Relaxed structures from a DFT study of the ligand transfer O* + SOBr2 → O-SOBr* + Br*, which hands Br to a top Mg atom (originally bonded to 5 O) on bare MgO(100)

They can include metastable forms and reference structures, such as a clean host or a free molecule. Learned potentials proposed many of the starting structures, and made any amorphous part.

A slab (Br2Mg48O49S), relaxed in r2SCAN+rVV10 with the first 32 atoms held:
100
Lattice="11.8655 0 0 0 11.8655 0 0 0 20" pbc="T T F"
O 1.464 1.476 6
O 4.431 1.476 6
O 7.397 1.476 6
O 10.364 1.476 6
Mg 2.948 2.96 6.04
Mg 5.915 2.96 6.04
Mg 8.881 2.96 6.04
Mg 11.847 2.96 6.04
O 1.464 4.442 6
O 4.431 4.442 6
O 7.397 4.442 6
O 10.364 4.442 6
Mg 2.948 5.926 6.04
Mg 5.915 5.926 6.04
Mg 8.881 5.926 6.04
Mg 11.847 5.926 6.04
O 1.464 7.408 6
O 4.431 7.408 6
O 7.397 7.408 6
O 10.364 7.408 6
Mg 2.948 8.892 6.04
Mg 5.915 8.892 6.04
Mg 8.881 8.892 6.04
Mg 11.847 8.892 6.04
O 1.464 10.375 6
O 4.431 10.375 6
O 7.397 10.375 6
O 10.364 10.375 6
Mg 2.948 11.859 6.04
Mg 5.915 11.859 6.04
Mg 8.881 11.859 6.04
Mg 11.847 11.859 6.04
Mg 1.471 4.449 8.004
O 11.844 0 8.117
Mg 1.472 1.479 8.146
Mg 4.441 1.467 8.115
Mg 7.396 1.473 8.119
Mg 10.353 1.465 8.118
O 5.913 2.96 8.114
O 8.888 2.956 8.117
Mg 7.395 4.443 8.115
Mg 10.366 4.449 8.145
O 5.909 5.927 8.118
O 8.881 5.923 8.114
Mg 4.439 7.417 8.122
Mg 7.397 7.413 8.118
Mg 10.354 7.419 8.116
O 2.949 8.886 8.118
O 5.917 8.894 8.11
O 8.873 8.901 8.103
O 11.848 8.891 8.114
Mg 1.465 10.373 8.115
Mg 4.435 10.375 8.118
Mg 7.398 10.375 8.109
Mg 10.361 10.373 8.118
O 2.945 11.859 8.114
O 5.924 11.85 8.103
O 8.882 11.859 8.114
O 0.012 2.99 8.167
O 2.914 2.988 8.174
Mg 4.421 4.44 8.155
O 0.01 5.892 8.174
O 2.921 5.899 8.175
Mg 1.462 7.399 8.155
O 4.48 1.423 10.166
O 1.449 1.487 10.218
O 7.404 1.476 10.229
O 10.341 1.454 10.239
Mg 5.928 2.951 10.213
Mg 8.858 2.96 10.203
O 4.412 4.443 10.217
O 7.396 4.442 10.228
O 10.375 4.427 10.218
Mg 5.936 5.927 10.205
Mg 8.859 5.935 10.212
O 1.465 7.389 10.218
O 7.395 7.41 10.227
O 4.473 7.451 10.223
O 10.312 7.457 10.168
Mg 2.95 8.914 10.205
Mg 5.924 8.902 10.202
Mg 8.87 8.902 10.194
Mg 11.839 8.905 10.212
O 1.465 10.374 10.228
O 4.432 10.372 10.227
O 7.399 10.376 10.227
O 10.364 10.381 10.229
Mg 2.957 11.838 10.212
Mg 5.924 11.848 10.194
Mg 11.848 11.836 10.202
Mg 8.874 11.851 10.204
Mg 11.748 2.861 10.252
Mg 3.082 6.06 10.342
Mg 3.078 2.816 10.354
Mg 11.704 6.055 10.354
O 1.361 4.34 11.002
O 2.736 5.715 12.421
S 1.702 4.68 12.518
Br 3.246 2.587 13.002
Br 11.479 6.209 13.007

A slab (Br2Mg48O49S), relaxed in r2SCAN+rVV10 with the first 32 atoms held:
100
Lattice="11.8655 0 0 0 11.8655 0 0 0 20" pbc="T T F"
O 1.464 1.476 6
O 4.431 1.476 6
O 7.397 1.476 6
O 10.364 1.476 6
Mg 2.948 2.96 6.04
Mg 5.915 2.96 6.04
Mg 8.881 2.96 6.04
Mg 11.847 2.96 6.04
O 1.464 4.442 6
O 4.431 4.442 6
O 7.397 4.442 6
O 10.364 4.442 6
Mg 2.948 5.926 6.04
Mg 5.915 5.926 6.04
Mg 8.881 5.926 6.04
Mg 11.847 5.926 6.04
O 1.464 7.408 6
O 4.431 7.408 6
O 7.397 7.408 6
O 10.364 7.408 6
Mg 2.948 8.892 6.04
Mg 5.915 8.892 6.04
Mg 8.881 8.892 6.04
Mg 11.847 8.892 6.04
O 1.464 10.375 6
O 4.431 10.375 6
O 7.397 10.375 6
O 10.364 10.375 6
Mg 2.948 11.859 6.04
Mg 5.915 11.859 6.04
Mg 8.881 11.859 6.04
Mg 11.847 11.859 6.04
Mg 1.46 1.481 8.125
Mg 4.43 1.476 8.119
Mg 7.399 1.476 8.119
Mg 10.368 1.48 8.125
O 2.95 2.959 8.122
O 5.914 2.959 8.119
O 8.878 2.959 8.119
O 11.847 2.96 8.128
Mg 1.461 4.439 8.125
Mg 4.43 4.442 8.119
Mg 7.399 4.443 8.118
Mg 10.367 4.439 8.124
O 2.95 5.927 8.12
O 5.914 5.926 8.121
O 8.879 5.928 8.118
O 11.847 5.928 8.119
Mg 1.465 7.407 8.119
Mg 4.431 7.408 8.119
Mg 7.398 7.409 8.119
Mg 10.363 7.408 8.118
O 2.949 8.892 8.12
O 5.914 8.892 8.121
O 8.881 8.892 8.121
O 11.847 8.892 8.119
Mg 1.464 10.376 8.119
Mg 4.431 10.375 8.119
Mg 7.398 10.375 8.119
Mg 10.364 10.376 8.119
O 2.949 11.857 8.121
O 5.915 11.858 8.12
O 8.88 11.856 8.12
O 11.847 11.856 8.122
O 1.47 1.471 10.234
O 4.438 1.474 10.241
O 7.396 1.476 10.243
O 10.354 1.47 10.234
Mg 2.946 2.962 10.205
Mg 5.918 2.959 10.194
Mg 8.882 2.96 10.197
O 4.435 4.442 10.245
O 7.396 4.442 10.241
O 1.471 4.452 10.234
O 10.354 4.452 10.231
Mg 2.947 5.925 10.199
Mg 5.915 5.925 10.199
Mg 8.881 5.925 10.197
Mg 11.846 5.924 10.197
O 1.465 7.41 10.243
O 4.431 7.409 10.243
O 7.397 7.409 10.242
O 10.364 7.41 10.241
Mg 2.948 8.89 10.198
Mg 5.915 8.892 10.2
Mg 8.881 8.891 10.199
Mg 11.847 8.889 10.194
O 1.466 10.369 10.241
O 4.432 10.375 10.243
O 7.398 10.375 10.243
O 10.364 10.371 10.245
Mg 2.95 11.857 10.197
Mg 5.916 11.858 10.198
Mg 8.881 11.859 10.199
Mg 11.844 11.86 10.205
Mg 11.84 2.966 10.259
O 11.85 2.956 12.536
Br 0.464 0.022 13.237
Br 2.921 2.487 13.235
S 0.682 2.262 13.602

A slab (Br2Mg48O49S), relaxed in r2SCAN+rVV10 with the first 32 atoms held:
100
Lattice="11.8655 0 0 0 11.8655 0 0 0 20" pbc="T T F"
O 1.464 1.476 6
O 4.431 1.476 6
O 7.397 1.476 6
O 10.364 1.476 6
Mg 2.948 2.96 6.04
Mg 5.915 2.96 6.04
Mg 8.881 2.96 6.04
Mg 11.847 2.96 6.04
O 1.464 4.442 6
O 4.431 4.442 6
O 7.397 4.442 6
O 10.364 4.442 6
Mg 2.948 5.926 6.04
Mg 5.915 5.926 6.04
Mg 8.881 5.926 6.04
Mg 11.847 5.926 6.04
O 1.464 7.408 6
O 4.431 7.408 6
O 7.397 7.408 6
O 10.364 7.408 6
Mg 2.948 8.892 6.04
Mg 5.915 8.892 6.04
Mg 8.881 8.892 6.04
Mg 11.847 8.892 6.04
O 1.464 10.375 6
O 4.431 10.375 6
O 7.397 10.375 6
O 10.364 10.375 6
Mg 2.948 11.859 6.04
Mg 5.915 11.859 6.04
Mg 8.881 11.859 6.04
Mg 11.847 11.859 6.04
Mg 1.463 1.476 8.122
Mg 4.426 1.477 8.122
Mg 7.406 1.467 8.11
Mg 10.366 1.475 8.119
O 2.952 2.962 8.135
O 5.914 2.96 8.113
O 8.88 2.959 8.117
O 11.845 2.959 8.118
Mg 1.463 4.443 8.124
Mg 4.427 4.44 8.115
Mg 7.402 4.449 8.117
Mg 10.364 4.443 8.119
O 2.954 5.921 8.129
O 5.91 5.92 8.131
O 8.879 5.926 8.12
O 11.845 5.929 8.116
Mg 1.463 7.411 8.12
Mg 4.432 7.408 8.124
Mg 7.397 7.409 8.123
Mg 10.363 7.41 8.12
O 2.947 8.893 8.119
O 5.915 8.892 8.12
O 8.88 8.892 8.12
O 11.847 8.892 8.119
Mg 1.464 10.376 8.121
Mg 4.431 10.376 8.122
Mg 7.398 10.374 8.121
Mg 10.364 10.374 8.119
O 2.951 11.862 8.125
O 5.914 11.861 8.122
O 8.882 11.856 8.117
O 11.846 11.857 8.118
Mg 5.965 2.935 10.145
O 1.453 1.467 10.229
O 7.407 1.471 10.225
O 10.362 1.476 10.236
Mg 8.889 2.958 10.201
Mg 11.838 2.961 10.202
O 7.396 4.438 10.236
O 10.359 4.443 10.236
O 1.452 4.455 10.22
Mg 2.928 5.945 10.213
Mg 5.928 5.947 10.234
Mg 8.883 5.926 10.204
Mg 11.842 5.927 10.2
O 1.461 7.414 10.238
O 4.427 7.412 10.232
O 7.4 7.412 10.241
O 10.363 7.409 10.238
Mg 2.947 8.896 10.201
Mg 5.913 8.895 10.203
Mg 8.882 8.892 10.203
Mg 11.846 8.893 10.203
O 1.464 10.375 10.239
O 4.431 10.379 10.239
O 7.398 10.375 10.239
O 10.364 10.375 10.238
Mg 2.943 11.855 10.21
Mg 5.92 11.852 10.208
Mg 8.884 11.856 10.201
Mg 11.845 11.858 10.201
O 4.446 1.485 10.253
Mg 2.887 2.948 10.252
O 4.441 4.437 10.277
O 3.232 3.203 12.49
S 4.677 3.404 12.5
Br 5.091 5.519 13.307
Br 5.366 2.204 14.348

A slab (Br2Mg48O49S), relaxed in r2SCAN+rVV10 with the first 32 atoms held:
100
Lattice="11.8655 0 0 0 11.8655 0 0 0 20" pbc="T T F"
O 1.464 1.476 6
O 4.431 1.476 6
O 7.397 1.476 6
O 10.364 1.476 6
Mg 2.948 2.96 6.04
Mg 5.915 2.96 6.04
Mg 8.881 2.96 6.04
Mg 11.847 2.96 6.04
O 1.464 4.442 6
O 4.431 4.442 6
O 7.397 4.442 6
O 10.364 4.442 6
Mg 2.948 5.926 6.04
Mg 5.915 5.926 6.04
Mg 8.881 5.926 6.04
Mg 11.847 5.926 6.04
O 1.464 7.408 6
O 4.431 7.408 6
O 7.397 7.408 6
O 10.364 7.408 6
Mg 2.948 8.892 6.04
Mg 5.915 8.892 6.04
Mg 8.881 8.892 6.04
Mg 11.847 8.892 6.04
O 1.464 10.375 6
O 4.431 10.375 6
O 7.397 10.375 6
O 10.364 10.375 6
Mg 2.948 11.859 6.04
Mg 5.915 11.859 6.04
Mg 8.881 11.859 6.04
Mg 11.847 11.859 6.04
Mg 1.471 1.469 8.003
Mg 7.395 1.476 8.115
Mg 10.367 1.469 8.146
O 5.914 2.958 8.114
O 8.888 2.962 8.117
Mg 1.472 4.44 8.145
Mg 7.396 4.445 8.119
Mg 4.441 4.452 8.116
Mg 10.353 4.453 8.118
O 2.945 5.925 8.114
O 5.923 5.934 8.103
O 8.882 5.925 8.114
O 11.844 5.919 8.117
Mg 1.465 7.411 8.115
Mg 4.435 7.409 8.118
Mg 7.398 7.409 8.109
Mg 10.361 7.41 8.119
O 2.949 8.897 8.117
O 5.917 8.89 8.11
O 8.873 8.883 8.103
O 11.848 8.893 8.114
Mg 4.439 10.368 8.123
Mg 7.397 10.371 8.118
Mg 10.354 10.365 8.115
O 5.909 11.857 8.118
O 8.881 11.861 8.114
O 0.01 0.027 8.174
O 2.921 0.02 8.175
Mg 4.421 1.479 8.155
O 0.012 2.929 8.167
O 2.914 2.931 8.175
Mg 1.462 10.386 8.156
O 4.413 1.476 10.217
O 7.397 1.476 10.228
O 10.376 1.491 10.217
Mg 5.928 2.968 10.212
Mg 8.859 2.959 10.202
O 1.45 4.432 10.219
O 7.404 4.443 10.228
O 4.479 4.495 10.167
O 10.342 4.465 10.239
Mg 2.957 5.946 10.212
Mg 5.924 5.936 10.194
Mg 8.874 5.932 10.204
Mg 11.848 5.948 10.203
O 1.465 7.41 10.228
O 4.432 7.411 10.227
O 7.399 7.407 10.227
O 10.364 7.402 10.229
Mg 2.95 8.87 10.205
Mg 5.924 8.882 10.201
Mg 8.87 8.882 10.194
Mg 11.839 8.878 10.212
O 4.473 10.333 10.223
O 10.311 10.326 10.167
O 1.464 10.395 10.217
O 7.395 10.374 10.227
Mg 8.86 11.849 10.212
Mg 5.936 11.857 10.205
Mg 11.749 3.058 10.252
Mg 3.082 11.725 10.342
Mg 3.077 3.102 10.355
Mg 11.704 11.728 10.354
O 1.366 1.582 11.002
O 2.738 0.205 12.423
S 1.705 1.241 12.518
Br 3.241 3.329 13.006
Br 11.476 11.572 13.005

A slab (Br2Mg48O49S), relaxed in r2SCAN+rVV10 with the first 32 atoms held:
100
Lattice="11.8655 0 0 0 11.8655 0 0 0 20" pbc="T T F"
O 1.464 1.476 6
O 4.431 1.476 6
O 7.397 1.476 6
O 10.364 1.476 6
Mg 2.948 2.96 6.04
Mg 5.915 2.96 6.04
Mg 8.881 2.96 6.04
Mg 11.847 2.96 6.04
O 1.464 4.442 6
O 4.431 4.442 6
O 7.397 4.442 6
O 10.364 4.442 6
Mg 2.948 5.926 6.04
Mg 5.915 5.926 6.04
Mg 8.881 5.926 6.04
Mg 11.847 5.926 6.04
O 1.464 7.408 6
O 4.431 7.408 6
O 7.397 7.408 6
O 10.364 7.408 6
Mg 2.948 8.892 6.04
Mg 5.915 8.892 6.04
Mg 8.881 8.892 6.04
Mg 11.847 8.892 6.04
O 1.464 10.375 6
O 4.431 10.375 6
O 7.397 10.375 6
O 10.364 10.375 6
Mg 2.948 11.859 6.04
Mg 5.915 11.859 6.04
Mg 8.881 11.859 6.04
Mg 11.847 11.859 6.04
Mg 7.383 4.437 8
Mg 1.473 1.471 8.118
Mg 4.437 1.478 8.125
Mg 7.374 1.483 8.147
Mg 10.378 1.457 8.108
O 2.944 2.964 8.114
O 11.838 2.958 8.116
Mg 1.471 4.439 8.114
Mg 10.362 4.446 8.141
O 2.952 5.925 8.119
O 11.84 5.925 8.121
Mg 1.468 7.413 8.119
Mg 4.418 7.421 8.117
Mg 10.374 7.421 8.12
O 2.943 8.895 8.109
O 5.915 8.886 8.119
O 8.881 8.886 8.121
O 11.85 8.894 8.11
Mg 1.468 10.377 8.111
Mg 4.431 10.385 8.124
Mg 7.391 10.382 8.12
Mg 10.367 10.375 8.118
O 2.938 11.85 8.104
O 5.918 11.858 8.119
O 8.887 11.862 8.114
O 11.848 11.855 8.112
O 5.948 2.992 8.151
O 8.857 2.992 8.155
Mg 4.447 4.422 8.161
O 5.942 5.899 8.175
O 8.852 5.895 8.179
Mg 7.396 7.405 8.15
O 4.375 1.434 10.153
O 10.396 1.447 10.229
O 1.456 1.475 10.226
O 7.434 1.498 10.196
Mg 8.983 2.831 10.204
Mg 2.938 2.944 10.214
Mg 0.006 2.951 10.198
O 1.458 4.442 10.23
O 4.446 4.445 10.236
O 10.333 4.421 10.231
Mg 0.01 5.93 10.203
Mg 2.928 5.925 10.206
O 1.465 7.408 10.231
O 4.389 7.448 10.208
O 7.395 7.388 10.227
O 10.409 7.448 10.219
Mg 2.941 8.904 10.2
Mg 5.906 8.918 10.208
Mg 8.882 8.921 10.205
Mg 11.86 8.904 10.2
O 1.463 10.374 10.229
O 4.429 10.372 10.232
O 7.397 10.375 10.234
O 10.364 10.377 10.23
Mg 8.877 11.839 10.203
Mg 11.858 11.85 10.201
Mg 2.944 11.853 10.201
Mg 5.78 6.042 10.285
Mg 9.014 6.063 10.318
Mg 5.903 11.859 10.262
Mg 5.778 2.805 10.53
O 7.38 4.414 10.976
O 8.783 5.716 12.425
S 7.692 4.731 12.492
Br 5.77 2.165 13.025
Br 5.79 6.027 13.071

A slab (Br2Mg48O49S), relaxed in r2SCAN+rVV10 with the first 32 atoms held:
100
Lattice="11.8655 0 0 0 11.8655 0 0 0 20" pbc="T T F"
O 1.464 1.476 6
O 4.431 1.476 6
O 7.397 1.476 6
O 10.364 1.476 6
Mg 2.948 2.96 6.04
Mg 5.915 2.96 6.04
Mg 8.881 2.96 6.04
Mg 11.847 2.96 6.04
O 1.464 4.442 6
O 4.431 4.442 6
O 7.397 4.442 6
O 10.364 4.442 6
Mg 2.948 5.926 6.04
Mg 5.915 5.926 6.04
Mg 8.881 5.926 6.04
Mg 11.847 5.926 6.04
O 1.464 7.408 6
O 4.431 7.408 6
O 7.397 7.408 6
O 10.364 7.408 6
Mg 2.948 8.892 6.04
Mg 5.915 8.892 6.04
Mg 8.881 8.892 6.04
Mg 11.847 8.892 6.04
O 1.464 10.375 6
O 4.431 10.375 6
O 7.397 10.375 6
O 10.364 10.375 6
Mg 2.948 11.859 6.04
Mg 5.915 11.859 6.04
Mg 8.881 11.859 6.04
Mg 11.847 11.859 6.04
Mg 1.462 1.477 7.985
O 2.903 0.013 8.149
Mg 4.457 1.473 8.129
Mg 7.379 1.476 8.124
Mg 10.362 1.477 8.15
O 2.907 2.941 8.139
O 5.907 2.966 8.114
O 8.901 2.967 8.115
Mg 1.463 4.441 8.137
Mg 4.468 4.447 8.121
Mg 7.385 4.428 8.138
Mg 10.345 4.453 8.119
O 2.949 5.92 8.122
O 5.917 5.931 8.117
O 8.877 5.929 8.115
O 11.849 5.92 8.123
Mg 1.469 7.408 8.114
Mg 4.44 7.411 8.123
Mg 7.395 7.409 8.117
Mg 10.352 7.408 8.12
O 2.948 8.897 8.123
O 5.914 8.889 8.119
O 8.876 8.887 8.114
O 11.848 8.895 8.119
Mg 1.467 10.373 8.135
Mg 4.461 10.377 8.13
Mg 7.382 10.391 8.138
Mg 10.342 10.361 8.114
O 5.906 11.852 8.115
O 8.9 11.85 8.113
O 0.014 0.02 8.173
O 0.013 2.931 8.18
O 4.324 1.48 10.128
O 7.449 1.476 10.144
O 10.421 1.469 10.24
Mg 8.844 2.96 10.207
Mg 3.09 3.071 10.183
O 1.483 4.4 10.233
O 7.4 4.446 10.244
O 4.456 4.479 10.237
O 10.329 4.488 10.226
Mg 2.963 5.945 10.204
Mg 5.927 5.925 10.212
Mg 8.862 5.933 10.208
Mg 11.838 5.952 10.202
O 1.464 7.405 10.236
O 4.43 7.41 10.234
O 7.396 7.41 10.234
O 10.365 7.409 10.233
Mg 2.959 8.873 10.206
Mg 5.924 8.897 10.214
Mg 8.862 8.885 10.204
Mg 11.838 8.865 10.199
O 4.448 10.345 10.246
O 10.33 10.33 10.215
O 1.469 10.401 10.229
O 7.398 10.373 10.245
Mg 3.068 11.755 10.227
Mg 8.848 11.857 10.206
Mg 11.706 3.097 10.317
Mg 11.722 11.721 10.272
Mg 5.939 0.043 10.407
Mg 5.943 2.913 10.408
O 1.564 1.396 10.985
O 0.284 2.821 12.445
S 1.277 1.747 12.481
Br 5.761 1.496 12.842
Br 0.048 11.699 13.126
